Calculated properties

gas-phase ligand exchange between SiH(CH₃)₃ and AlH₃ to form SiH₂(CH₃)₂ and AlH₂(CH₃) was studied in ωB97X-D3(BJ), where its Si-H distance (new bond in the first product) equals 1.49 Å, its Si-H Mayer bond order (new bond in the first product) equals 0.95, its Hirshfeld charge on the Si in the first product equals 0.34 e, its Al-C distance (new bond in the second product) equals 1.95 Å, its Al-C Mayer bond order (new bond in the second product) equals 1.07 and its Hirshfeld charge on the Al in the second product equals 0.52 e.
Si(OSiH₃)(SiH₃)(OH)–H in an aqueous environment (initial state, bond at the dash not yet attacked) was studied in B3LYP-D4/C-PCM, where its Si-H distance (bond to the leaving group) equals 1.478 Å.
gaseous SiHMe2⁻ (singlet, anion of: hydridodimethylsilicon) was studied in ωB97X-D3(BJ), where its Si-H distance (center to ligand) equals 1.547 Å, its Si-C distance (center to ligand) equals 1.956 Å, its C-Si-C angle equals 98 degrees and its C-Si-H angle equals 97 degrees.
the second transition state in the aqueous cleavage of the Si-H bond of Si(GeH3)F2-H (a cluster model of SiGe) by water (3 further explicit waters, in pure water, associative path; at this point: Si-H breaks and H transfer) was studied in B3LYP-D4/C-PCM, where its Si-H distance (bond to the leaving group) equals 1.724 Å and its magnitude of the imaginary frequency equals 976 cm-1.
the reactant complex of the gas-phase ligand exchange SiH3N(CH3)2 + Al(C2H5)3 → SiH2(CH2CH3)(N(CH3)2) + AlH(C2H5)2 (total electron spin 0) was studied in ωB97X-D3(BJ), where its Si-H distance (bond that the reaction breaks) equals 1.48 Å, its Si-H Mayer bond order (bond that the reaction breaks) equals 0.95, its Al-C distance (bond that the reaction breaks) equals 1.99 Å, its Al-C Mayer bond order (bond that the reaction breaks) equals 1.03, its Si-C distance (bond that the reaction forms) equals 3.41 Å and its Si-C Mayer bond order (bond that the reaction forms) equals 0.00.
Within B3LYP-D4/C-PCM, the intermediate in the aqueous cleavage of the Si-H bond of SiH(SiH3)2-H (a cluster model of silicon) by F⁻ with NH4⁺ (3 further explicit waters, etchant at 1 mol/L, its parts already together, associative path; at this point: adduct) is found to have a Si-H distance (bond to the leaving group) of 1.565 Å, a Si-F distance (new bond) of 1.958 Å and an angle between the new bond and the bond to the leaving group of 179 degrees.
Within ωB97X-D3(BJ), gaseous SiHBrI2 (name: bromodiiodosilane) is found to have a Si-H distance of 1.469 Å, a Si-Br distance of 2.195 Å, a Si-I distance (center to ligand) of 2.399 Å, a Br-Si-H angle of 108 degrees, a Br-Si-I angle of 110 degrees and a H-Si-I angle of 109 degrees.
the first transition state in the aqueous cleavage of the Si-H bond of SiH(SiH3)2-H (a cluster model of silicon) by OH⁻ (4 further explicit waters, etchant at 1 mol/L, associative path; at this point: Si-O forms) was studied in B3LYP-D4/C-PCM, where its Si-H distance (bond to the leaving group) equals 1.545 Å, its magnitude of the imaginary frequency equals 82 cm-1, its Si-O distance (forming bond) equals 2.177 Å and its angle between the forming bond and the bond to the leaving group equals 176 degrees.
gaseous SiH(NH2)3⁺ (doublet, cation of: triaminosilane) was studied in ωB97X-D3(BJ), where its Si-H distance (center to ligand) equals 1.463 Å, its shortest Si-N distance (center to ligand) equals 1.666 Å, its longest Si-N distance (center to ligand) equals 1.754 Å, its smallest H-Si-N angle equals 110 degrees, its largest H-Si-N angle equals 115 degrees and its smallest N-Si-N angle equals 89 degrees.
the first intermediate in the aqueous cleavage of the Si-H bond of Si(BH3⁻)(SiH3)(OH)-H (a cluster model of silicon with boron) by OH⁻ (3 further explicit waters, etchant at 1 mol/L, associative path; at this point: adduct) was studied in B3LYP-D4/C-PCM (remark: continuum solvation is poor at so high a charge), where its Si-H distance (bond to the leaving group) equals 1.499 Å.
gaseous SiH(NsBu2)⁺ (doublet, cation of: (di-sec-butylamido)hydridosilicon) was studied in ωB97X-D3(BJ), where its Si-H distance (center to ligand) equals 1.492 Å, its Si-N distance equals 1.668 Å and its H-Si-N angle equals 116 degrees.
the second transition state in the aqueous cleavage of the Si-H bond of SiH2(GeH3)-H (a cluster model of SiGe) by F⁻ (3 further explicit waters, etchant at 1 mol/L, associative path; at this point: Si-H breaks and H transfer) was studied in B3LYP-D4/C-PCM, where its Si-H distance (bond to the leaving group) equals 2.033 Å and its magnitude of the imaginary frequency equals 542 cm-1.
Within B3LYP-D4/C-PCM, the first transition state in the aqueous oxidation of the Si-H bond of Si(OSiH3)3-H (a cluster model of silicon's native oxide) by H2O2 with HCl (3 further explicit waters, etchant at 1 mol/L, its parts already together, multistep oxidation; at this point: Si-O forms and H transfer) is found to have a Si-H distance (bond to the leaving group) of 1.474 Å, a magnitude of the imaginary frequency of 537 cm-1, a Si-O distance (forming bond) of 2.015 Å and an angle between the forming bond and the bond to the leaving group of 77 degrees.
the first transition state in the aqueous cleavage of the Si-H bond of Si(SiH3)(NH2)(OH)-H (a cluster model of silicon with nitrogen) by HF2⁻ (3 further explicit waters, etchant at 1 mol/L, associative path; at this point: Si-F forms) was studied in B3LYP-D4/C-PCM, where its Si-H distance (bond to the leaving group) equals 1.486 Å, its magnitude of the imaginary frequency equals 74 cm-1, its Si-F distance (forming bond) equals 2.452 Å and its angle between the forming bond and the bond to the leaving group equals 173 degrees.
the first intermediate in the aqueous oxidation of the Si-H bond of Si(SiH3)2(OH)-H (a cluster model of silicon) by peracetic acid (3 further explicit waters, etchant at 1 mol/L, multistep oxidation; at this point: adduct) was studied in B3LYP-D4/C-PCM, where its Si-H distance (bond to the leaving group) equals 1.487 Å.
the intermediate in the aqueous cleavage of the Si-H bond of Si(GeH3)F2-H (a cluster model of SiGe) by water (3 further explicit waters, in pure water, associative path; at this point: adduct) was studied in B3LYP-D4/C-PCM, where its Si-H distance (bond to the leaving group) equals 1.483 Å, its Si-O distance (new bond) equals 1.713 Å and its angle between the new bond and the bond to the leaving group equals 118 degrees.
the intermediate in the aqueous cleavage of the Si-H bond of SiHF2-H by HF (3 further explicit waters, etchant at 1 mol/L, associative path; at this point: adduct) was studied in B3LYP-D4/C-PCM, where its Si-H distance (bond to the leaving group) equals 1.478 Å.
Within B3LYP-D4/C-PCM, the first transition state in the aqueous cleavage of the Si-H bond of Si(SiH3)(CH3)(OH)-H (a cluster model of silicon with carbon) by HF (3 further explicit waters, etchant at 1 mol/L, associative path; at this point: Si-F forms and 2 H transfers) is found to have a Si-H distance (bond to the leaving group) of 1.482 Å, a magnitude of the imaginary frequency of 445 cm-1, a Si-F distance (forming bond) of 2.053 Å and an angle between the forming bond and the bond to the leaving group of 80 degrees.
Within B3LYP-D4/C-PCM, the second transition state in the aqueous oxidation of the Si-H bond of Si(SiH3)(NH2)(OH)-H (a cluster model of silicon with nitrogen) by H2O2 (3 further explicit waters, etchant at 1 mol/L, multistep oxidation; at this point: 3 H transfers) is found to have a Si-H distance (bond to the leaving group) of 1.487 Å and a magnitude of the imaginary frequency of 452 cm-1.
the second transition state in the aqueous cleavage of the Si-H bond of SiHF2-H by OH⁻ (3 further explicit waters, etchant at 1 mol/L, associative path; at this point: Si-H breaks) was studied in B3LYP-D4/C-PCM, where its Si-H distance (bond to the leaving group) equals 2.670 Å and its magnitude of the imaginary frequency equals 270 cm-1.
Within ωB97X-D3(BJ), gaseous SiH3(OEt)⁺ (doublet, cation of: ethoxysilane) is found to have a Si-H distance (center to ligand) of 1.470 Å, a Si-O distance of 1.774 Å, a H-Si-H angle of 116 degrees, a smallest H-Si-O angle of 101 degrees and a largest H-Si-O angle of 105 degrees.
Within ωB97X-D3(BJ), the homogeneous gas reaction in which CoCl₂ oxidatively adds SiH₄ to afford CoH(SiH₃)Cl₂ (remark: a species has a lower, rearranged form; a species is a high-lying sextet, not what would really form) is found to have a Si-H distance (broken bond, in the product) of 3.75 Å, a Si-H Mayer bond order (broken bond, in the product) of 0.00, a Co-Si distance (new bond in the product) of 2.73 Å, a Co-Si Mayer bond order (new bond in the product) of 0.41, a Co-H distance (new bond in the product) of 1.65 Å and a Co-H Mayer bond order (new bond in the product) of 0.72.
Within ωB97X-D3(BJ), gaseous SiHFBrI (name: bromofluoroiodosilane) is found to have a Si-H distance of 1.467 Å, a Si-F distance of 1.590 Å, a Si-Br distance of 2.186 Å, a Si-I distance of 2.392 Å, a Br-Si-F angle of 108 degrees and a Br-Si-H angle of 110 degrees.
an intermediate (IM) formed from SiH₂Cl₂ and SiH₂ en route to the insertion product SiH₃SiHCl₂ in the gas phase (singlet, containing both reactant and product bonds, off the reaction pathway) was studied in ωB97X-D3(BJ), where its Si-H distance (bond that the reaction breaks) equals 1.87 Å, its Si-H Mayer bond order (bond that the reaction breaks) equals 0.28, its Si-Si distance (bond that the reaction forms) equals 2.39 Å, its Si-Si Mayer bond order (bond that the reaction forms) equals 0.68, its Si-H distance (bond that the reaction forms) equals 1.55 Å and its Si-H Mayer bond order (bond that the reaction forms) equals 0.67.
Within B3LYP-D4/C-PCM, the first transition state in the aqueous cleavage of the Si-H bond of Si(GeH3)2F-H (a cluster model of SiGe) by HF (3 further explicit waters, etchant at 1 mol/L, associative path; at this point: Si-F forms and H transfer) is found to have a Si-H distance (bond to the leaving group) of 1.479 Å, a magnitude of the imaginary frequency of 129 cm-1, a Si-F distance (forming bond) of 2.364 Å and an angle between the forming bond and the bond to the leaving group of 77 degrees.
the first transition state in the aqueous cleavage of the Si-H bond of Si(GeH3)2F-H (a cluster model of SiGe) by water (3 further explicit waters, in pure water, associative path; at this point: Si-O forms and 2 H transfers) was studied in B3LYP-D4/C-PCM, where its Si-H distance (bond to the leaving group) equals 1.485 Å, its magnitude of the imaginary frequency equals 361 cm-1, its Si-O distance (forming bond) equals 1.828 Å and its angle between the forming bond and the bond to the leaving group equals 87 degrees.
Within ωB97X-D3(BJ), the transition state of the gas-phase reaction MoH2Cp2 + Si(OH)(OSiH3)3 → MoHCp2(OH) + SiH(OSiH3)3 (singlet path; second reactant: a molecular model of a lone silanol; surface modeled: silica) is found to have a Si-H distance (forming bond) of 1.57 Å and a Si-H Mayer bond order (forming bond) of 0.70.
gas-phase ligand exchange between SiBr₄ and BH₃ to form SiHBr₃ and BH₂Br was studied in ωB97X-D3(BJ), where its Si-H distance (new bond in the first product) equals 1.47 Å, its Si-H Mayer bond order (new bond in the first product) equals 0.94, its Hirshfeld charge on the Si in the first product equals 0.28 e, its B-Br distance (new bond in the second product) equals 1.89 Å, its B-Br Mayer bond order (new bond in the second product) equals 1.34 and its Hirshfeld charge on the B in the second product equals 0.15 e.
the gas-phase ligand-exchange TS for SiH₂I₂ + SiH₃N(CH₃)₂ → SiHI₂N(CH₃)₂ + SiH₄ (reaction path with spin multiplicity 1) was studied in ωB97X-D3(BJ), where its Si-H distance (breaking bond) equals 1.77 Å, its Si-H Mayer bond order (breaking bond) equals 0.41, its Si-N distance (breaking bond) equals 1.99 Å, its Si-N Mayer bond order (breaking bond) equals 0.57, its Si-N distance (forming bond) equals 1.82 Å and its Si-N Mayer bond order (forming bond) equals 0.84.
gaseous SiH2I2 (name: diiodosilane) was studied in ωB97X-D3(BJ), where its Si-H distance (center to ligand) equals 1.473 Å, its Si-I distance (center to ligand) equals 2.410 Å, its H-Si-H angle equals 112 degrees, its H-Si-I angle equals 109 degrees and its I-Si-I angle equals 111 degrees.
the transition state in the aqueous oxidation of the Si-H bond of Si-H at a corner of a ten-atom cage cut from silicon and capped with H, as on a (111) face (a cluster model of silicon) by peracetic acid (3 further explicit waters, etchant at 1 mol/L, one-step oxidation; at this point: Si-O forms, H-O forms, Si-H breaks, O-O breaks and 4 H transfers) was studied in B3LYP-D4/C-PCM, where its Si-H distance (bond to the leaving group) equals 1.592 Å, its magnitude of the imaginary frequency equals 780 cm-1, its Si-O distance (forming bond) equals 2.947 Å and its angle between the forming bond and the bond to the leaving group equals 5 degrees.
Within B3LYP-D4/C-PCM, the first transition state in the aqueous cleavage of the Si-H bond of Si(OSiH3)3-H (a cluster model of silicon's native oxide) by OH⁻ (3 further explicit waters, etchant at 1 mol/L, associative path; at this point: Si-O forms and H transfer) is found to have a Si-H distance (bond to the leaving group) of 1.460 Å, a magnitude of the imaginary frequency of 782 cm-1, a Si-O distance (forming bond) of 2.860 Å and an angle between the forming bond and the bond to the leaving group of 67 degrees.